First-principles data

HSE06 run on ordered Cu2Cd0.5Zn0.5SnS4 (space group No. 111) finished: calculated E_gap = 1.14 eV
HSE06 run on ordered CdS0.125Se0.5Te0.375 (space group No. 156) finished: calculated E_gap = 0.82 eV
GW (G0W0 from PBE) run on zinc blende CdS (space group No. 216) finished: calculated E_gap = 1.78 eV [expt.: band gap 2.4 eV (sphalerite)]
PBE run on ordered Sn0.5Si0.5O2 (space group No. 51) finished: calculated E_gap = 2.14 eV